Task: estimate the r2SCAN meta-GGA result for AgCa2MgSr2 [P-1] (remark: doubtful: the cell and its end members may not have kept one structure).
Answer: energy of mixing from SrCaAg and SrCaMg in the C2/m structure 14.34 meV/atom